First-principles data

formula	symmetry	method	bulk over shear modulus	longitudinal sound speed [km/s]	transverse sound speed [km/s]	mean sound speed [km/s]	Debye temperature [K]	minimum lattice thermal conductivity [W/(m K)]
In3PTe3	Pmn21, orthorhombic	r²SCAN+rVV10	1.90	3.27	1.82	2.03	189	0.38